DFT results

When Ga2TeS (space group P4/mmm) (at 4 GPa) is calculated with rSCAN, the density of electronic states g(E) within roughly 0.2 eV on either side of the Fermi level is 0.313 states/eV per atom and the average band velocity magnitude at EF is 9.465 10⁵ m/s.